Computed values

r2SCAN meta-GGA gives a (100)-oriented surface of DyCu2Si2 (I4/mmm, tetragonal) (3.9 Å thin film) (remark: doubtful: the cell isn't fully relaxed) a work function Φ of 4.04 eV.
HSE06 hybrid DFT predicts that a (10-10) slab of Ti<sub>5</sub>Co (P6<sub>3</sub>/mmc, No. 194) (14.1 Å slab) has a work function Φ of 3.70 eV.
DFT-LDA gives a (110) slab of Ti<sub>3</sub>Zn<sub>2</sub>Ga (P4/mmm, No. 123) (7.9 Å slab) a work function Φ of 3.74 eV.
r2SCAN meta-GGA predicts that a slab cut parallel to the (100) plane of Zr<sub>2</sub>ZnAl (~11 Å thick ({110} of the parent tetragonal lattice), outermost Al replaced by Ga) has a work function Φ of 3.79 eV.
DFT-LDA predicts that a (101) slab of Hf<sub>2</sub>Ti<sub>4</sub>In<sub>2</sub>C (I4/mmm, No. 139) (19.6 Å slab) has a work function Φ of 4.16 eV.
HSEsol gives a (100) slab of Fe3C-type Pt<sub>3</sub>Si (11.0 Å slab) a work function Φ of 5.08 eV.
r2SCAN meta-GGA gives a (100) slab of SrNi<sub>4</sub>P<sub>2</sub> (Cmmm, No. 65) (9.7 Å slab) a work function Φ of 4.12 eV.
SG4 predicts that a nanosheet of TaSn<sub>2</sub>S<sub>2</sub>Se<sub>4</sub> (C2/m, No. 12) (2-layer slab) has a work function Φ of 5.23 eV.
HSE12s gives a (10-10) slab of Au<sub>2</sub>Ag<sub>7</sub> (P-62m, No. 189) (20.6 Å slab) (remark: doubtful) a work function Φ of 4.41 eV.
r2SCAN meta-GGA predicts that a (001) slab of TiTa<sub>6</sub>W<sub>5</sub> (Immm, No. 71) (20.5 Å slab) has a work function Φ of 4.87 eV.
HISS+SOC predicts that a (100) slab of Y<sub>2</sub>Sb (I4/mmm, No. 139) (8.7 Å slab) has a work function Φ of 3.22 eV.
vdW-DF-cx predicts that a (101) slab of AgF<sub>2</sub> (I4/mcm, No. 140) (3.7 Å slab) has a work function Φ of 7.02 eV.
HSE06 hybrid DFT gives a (11-20) slab of MoAs (P-6m2, No. 187) (6.6 Å slab) a work function Φ of 4.68 eV.
r2SCAN meta-GGA gives a slab cut parallel to the (100) plane of HfPtPd<sub>2</sub> (~10 Å thick ({110} of the parent tetragonal lattice), outermost Pd replaced by Ag) a work function Φ of 4.47 eV.
r2SCAN meta-GGA gives the (001) surface of V6Mo2Mn (C2/m) (6.3 Å film) a work function Φ of 3.56 eV.
HSE06 hybrid DFT predicts that a (110) slab of ZrPdAg (I4mm, No. 107) (12.3 Å slab) has a work function Φ of 4.22 eV.
DFT-LDA predicts that a (0001) film of Rh2Pd3 (about 11 Å thick ({111} on the underlying cubic axes), with Ru for the outermost Rh) has a work function Φ of 5.61 eV.
DFT (PBEsol) gives a (001) slab of Co<sub>8</sub>Al (I4/mmm, No. 139) (5.2 Å slab) a work function Φ of 4.76 eV.
HISS gives a (100) slab of YCu<sub>4</sub>Zn<sub>2</sub> (I4/mmm, No. 139) (9.5 Å slab) a work function Φ of 4.08 eV.
r2SCAN meta-GGA predicts that a (001) slab of CrCo<sub>2</sub> (Cmcm, No. 63) (9.8 Å slab) (remark: doubtful) has a work function Φ of 4.60 eV.
r2SCAN meta-GGA gives a (0001) slab of Pd (R-3m, No. 166) (4.5 Å slab) a work function Φ of 5.24 eV. In the lab, Pd (Fm-3m) shows a work function of 5 eV (polycrystal, outgassed and annealed at high temperature in high vacuum).
r2SCAN meta-GGA predicts that a (10-11) slab of V<sub>7</sub>Fe<sub>6</sub> (R-3m, No. 166) (11.9 Å slab) (remark: doubtful) has a work function Φ of 3.91 eV.
HSE12+SOC predicts that the (110) surface of ZrIr2Zn (Fm-3m) (6.6 Å film) has a work function Φ of 4.47 eV.
SG4 gives a (001) slab of CuSn<sub>2</sub> (Pnma, No. 62) (11.7 Å slab) a work function Φ of 4.34 eV.
HSE06 hybrid DFT gives a (110) slab of Pd<sub>2</sub>AgGa (P4/mmm, No. 123) (4.1 Å slab) a work function Φ of 4.23 eV.
HSE06 hybrid DFT gives a (11-20) slab of ScSnO<sub>2</sub> (R-3m, No. 166) (4.8 Å slab) (remark: doubtful) a work function Φ of 4.04 eV.
vdW-DF2 gives a (001) slab of Sr<sub>4</sub>RhPt (C2/c, No. 15) (5.6 Å slab) a work function Φ of 2.72 eV.
r2SCAN meta-GGA predicts that a (001) slab of CrCo (Pmma, No. 51) (4.3 Å slab) has a work function Φ of 4.63 eV.
HSE06 hybrid DFT predicts that a (100) film of Ca2MgPt2 (about 9 Å thick, with Cd for the outermost Ca) has a work function Φ of 3.75 eV.
DFT-LDA gives a slab cut parallel to the (100) plane of AuCu<sub>2</sub>In<sub>4</sub> (~11 Å thick, indexed on the ordered crystal's axes) a work function Φ of 4.45 eV.
DFT (PBEsol) gives a (10-10) slab of CrRhAs (P-62m, No. 189) (22.1 Å slab) (remark: not the ground state) a work function Φ of 4.45 eV.
HSE06 hybrid DFT predicts that a (001) slab of YAu<sub>2</sub> (I4/mmm, No. 139) (4.5 Å slab) has a work function Φ of 4.36 eV.